Calculated properties

the reaction MoO2Br2* + Si* → MoO2Br* + SiBr* on Mo(321) precovered with 5.4 Si per nm², 1.11 nm² cell by harmonic transition-state theory on rev-vdW-DF2 (remark: this method missed its lab check on clean surfaces' barriers; it may split as it lands; may be too fast, as any rise to the separated fragments isn't counted) → log10 of the forward rate constant in site⁻¹ s⁻¹ at 200 °C and unit coverages 5.4, log10 of the forward rate constant in site⁻¹ s⁻¹ at 300 °C and unit coverages 6.7, log10 of the forward rate constant in site⁻¹ s⁻¹ at 400 °C and unit coverages 7.7
tetragonal PbTiO3 (P4mm, no. 99), beryllium dopant on a titanium site (Be_Ti) by r²SCAN → QTAIM charge of the Be atom with the defect in the 0 charge state 1.76 e, QTAIM charge of the Be atom with the defect in the -2 charge state 1.76 e
(211)-oriented LiF surface (Fm-3m, no. 225), slab thickness 15.5 Å, stepped termination, in-plane cell 5.64 Å × 6.91 Å by r²SCAN (remark: the clean faces are a reconstruction, which may need heat to form; may be a surface state) → energy to raise an electron from the highest filled state to the vacuum level 8.30 eV
additional niobium atom in the amorphous W64B20N16 matrix, inserted into the largest voids, then relaxed, average over sites by r²SCAN (remark: this method missed its lab check; a learned potential made the glass; single hops understate the barrier to diffusion) → smallest single-jump activation barrier 2.71 eV, solution energy at the saddle point of the lowest-barrier hop, relative to bulk Nb 2.54 eV
GaInTe3 monolayer, α-In2Se3 structure, tellurium-gallium-tellurium-indium-tellurium from the bottom, reversed form, fourfold metal above, in the cell of the polar form with fourfold metal below by r2SCAN+rVV10 (remark: not checked against measurements; the reversed form is unstable) → shortest gallium–tellurium distance for 6-coordinate gallium 2.78 angstrom, maximum Ga-Te distance for Ga with 6 neighbors 2.97 angstrom, shortest indium–tellurium distance for 4-coordinate indium 2.73 angstrom, maximum In-Te distance for In with 4 neighbors 2.82 angstrom
clean GaN(10-10), O atom (in C4H10AlO; bonded to C and Al, and to Ga of the surface) of reacted AlMe2(OiPr) (split into C4H10AlO (on Ga and N) and CH3 (on Ga)), θ = 1.01 nm⁻² by r2SCAN+rVV10 (remark: other products may be lower) → interatomic distance between bonded O and C atoms 1.46 angstrom, interatomic distance between bonded O and Al atoms 1.86 angstrom, oxygen–gallium bond distance to the surface 2.02 angstrom, perpendicular height above the outermost heavy atom of the adsorbate-free substrate 1.6 angstrom
H-capped Si0.5Ge0.5(100)-(2×1) (one H per dimer atom) after uptake of 4.9 HCl per nm², 1.23 nm² surface cell by HSE06//r2SCAN+rVV10 (remark: a rebuilt layer, which a real surface needn't reach; one random arrangement of the alloy; r2SCAN+rVV10 missed its lab check on level shifts) → valence band maximum of the slab's upper half relative to vacuum -5.83 eV, lowest empty level of the top half of the slab, measured from vacuum -3.84 eV
the reaction Al(CH3)(Cp)* → Al(CH3)* + (Cp)* on Al-terminated NiAl(100) by rev-vdW-DF2 (remark: this method puts whole depositions too far uphill; an adsorbate's ring lies on the surface, and has nearly left its metal) → reaction energy at infinite separation of the adsorbed species -1.12 eV
amorphous TeO2, reaction Te-O + NH3 → Te-NH2 + H-O of one molecule with one Te-O bond, at one 1.84 Å bond picked for a low transition state, with the attacked Te bonded to 4 O, and the leaving O to 1 Te by PBE0-D3(BJ) on r2SCAN+rVV10 geometries (remark: barely checked against measurements; a learned potential made the glass; probably about 0.2 eV too low, to judge by coupled cluster on molecules; the attacked bond doesn't fully break) → energy of the activated complex relative to the free gas and the bare glass 0.86 eV, energy barrier relative to the most stable pre-reaction complex at the bond 0.86 eV
single V atom adsorbed on Cu(110) by transition-state theory on RPBE with r2SCAN+rVV10's prefactor (remark: the same calculation in r2SCAN+rVV10 missed its lab check on barriers; the adatom is metastable, as it's lower once it enters or rearranges the surface; only a scale, as the barrier is under 3 kT) → jump rate per path along the easiest diffusion direction at 400 °C 1.5e+11 s⁻¹
threefold-coordinated Si with two O and one Si neighbours and an unpaired dangling bond, near the SiO2/Si(111) interface, 1.4 Å into the amorphous SiO2 from interface 1, total charge 0, reaction: Si• + HCl → Si-Cl + H by HISS (remark: one path at one site in one model; an end point may not be fully relaxed; not checked against measurements) → asymptotic reaction energy (separated reactants to separated products) -0.08 eV
the reaction Ir(hfac)(CO)2(g) + 5 HCOOH(g) → Ir(s) + 2 CO2(g) + 10 CO(g) + 5/2 H2(g) + 6 HF(g), hfac: hexafluoroacetylacetonate by ωB97M(2) with measured sublimation enthalpies (remark: the same calculation in ωB97M-V missed its lab check) → reaction enthalpy at 298 K 3.37 eV
AlCl3* → AlCl2* + Cl* on Al/Sc-terminated Al3Sc(111) with 2.5 acac per nm², 2.03 nm² cell, acac: acetylacetonate by harmonic transition-state theory on optB88-vdW//rev-vdW-DF2 (remark: the same calculation in rev-vdW-DF2 missed its lab check on clean surfaces' barriers; the layer rearranges into a higher form than its reference, and a lower one may exist; the barrier may be too high, as the path starts above the reactants' lowest state; may be too fast, as any rise to the separated fragments isn't counted) → log10 k_fwd (s⁻¹) at 200 °C 5.6, log10 k_fwd (s⁻¹) at 300 °C 6.8, log10 k_fwd (s⁻¹) at 400 °C 7.6
interstitial O near the interface of amorphous HfO2 on amorphous In2O3, 1.7 Å into the amorphous HfO2 from interface 2, bonded to 2 In + 1 O at charge +2, bonded to 2 Hf + 1 In at charge -2 by HSE06 (remark: one site in one model; the defect moves or rebonds away from this site; not converged with the cell's size; its depth differs with its charge; this method missed its lab check) → effective electron correlation energy, U_eff, of the defect in charge state 0 0.64 eV
amorphous ternary oxide containing indium and gallium in a mole ratio of 1 to 2, O atom (bonded to 1 In and 2 Ga; 3.55 Å from the defect) at interstitial H (charge +1; as a hydroxyl; nearest metals Ga at 2.4 Å, In at 2.8 Å, Ga at 2.8 Å, In at 3.0 Å and Ga at 3.1 Å) by r²SCAN (remark: such values missed their lab check; a learned potential made the glass) → C_Q(¹⁷O) 5.41 MHz, quadrupole asymmetry parameter η 0.06
MgO (Fm-3m), Fe on Mg's site, charge -1, spin 3/2, about D2h symmetry, nucleus: Mg with 6 O at 2.00 to 2.11 Å, 4.22 Å from the atom with the most spin, mean of 4 alike by r2SCAN on HSE06 geometries (remark: the isotropic part lacks core polarization) → isotropic hyperfine constant a(²⁵Mg) -0.84 MHz, b(²⁵Mg) = (A∥ − a)/2 -0.10 MHz
β-Si3N4(0001) with 6.0 NH2 and 6.0 NH per nm², band of the skeletal bend at Si bonded to C, N and two O (mixed with the skeletal bend at CH bonded to two C; the 3rd highest in wavenumber of 3 such; one mode per cell) at the reacting site after the step N-H* + SiPh(OMe)3 → N-SiPh(OMe)2* + MeOH, 1.5 nm² cell by rev-vdW-DF2 (remark: not checked against measurements; the product may have lower forms; less sure, as it couples to atoms that were held) → infrared band strength per cell for out-of-plane polarisation 9.2 km/mol
amorphous-phase Ta45N30O25, amorphized by a melt-quench cycle by PBEsol (remark: a learned potential made the glass) → DOS(EF) 0.27 states/(eV atom)
orthorhombic Hf0.5Zr0.5O2 slab between the (111) surfaces of two TiN electrodes, with a further 5.6 O atoms per square nanometre, O atom (bonded to 2 Zr at 2.14 to 2.18 Å and 2 Hf at 2.18 to 2.19 Å; 2.8 Å from the defect's centre; 4.3 Å into the orthorhombic Hf0.5Zr0.5O2 from the electrode's outer plane that the polarization points towards) at an O vacancy (1.5 Å outside the electrode's outer plane that the polarization points towards) in a stack by LAK ΔSCF on r2SCAN geometries (remark: atoms' shifts narrowly missed their lab check; one small model of the interface; the oxide has a head-to-head domain wall; includes a wider rearrangement of the stack; atoms move off their sites; the shift's zero is unsure by a few tenths of an eV) → O 1s core-level binding-energy shift relative to the mean line 3 to 5.5 Å from the metal in the defect-free orthorhombic Hf0.5Zr0.5O2 -0.08 eV
interstitial H near the interface of HfSiO4 on Si(001), 3.7 Å into the Si from interface 1, the upper (001) face of Si against HfSiO4, bonded to 2 Si at charge +1, bonded to 1 Si at charge -1, Fermi level at the VBM of Si, against H2 molecules by HSE06 (remark: one site in one model; not checked against measurements) → defect formation energy E_f for q = 0 1.50 eV
intermediate that forms as HF cleaves the Y–O bond of an aqueous Y(OH)2(H2O)-OY(OH)2(H2O) cluster representing Y2O3, 3 further explicit waters, etchant at 1 mol/L, a path on which the metal first binds the new group; at this point: with the bond whole and a new group other than water on the metal by B3LYP-D4/C-PCM → ∠(new ligand–central atom–leaving group) 153 degrees
V_O + 2 F near the a-HfO2/a-InGaZnO4 interface, 0.0 Å into the a-HfO2 from interface 1 by HSE06 (remark: one site in one model; includes a wider rearrangement of the stack; a lower structure may be missing; not checked against measurements) → BE (positive if bound) vs. 2 separate interstitial F 5.5 Å into a-HfO2, EF set at the a-InGaZnO4 VBM 4.13 eV, BE (positive if bound) vs. 2 separate interstitial F 5.5 Å into a-HfO2, EF at the a-InGaZnO4 gap centre 1.50 eV
the gas-phase protolysis SiCl(NH2)3 + NH3 → Si(NH2)4 + HCl by ωB97X-D3(BJ) → Si-N distance (new bond, first product) 1.72 angstrom, Si-N Mayer BO (bond formed, product 1) 1.18, Si Hirshfeld charge (first product) 0.46 e, distance between the newly bonded H and Cl atoms in the second product 1.28 angstrom, Mayer's bond order for the new hydrogen-chlorine bond in the second-listed product 0.99
(110) surface of silicon with every outermost atom terminated by a single fluorine atom, etch step F2(g) → F (on the site's neighbour Si) + F (on the site's own Si), with the surface's Si-Si parted (the first reaction of F2 near the Si-Si back bond of (*Si)(*SiF)2SiF), 1.25 nm² surface cell by r2SCAN+rVV10 (remark: so low a frequency is only rough) → lower bound on the imaginary frequency of the transition state 129 1/cm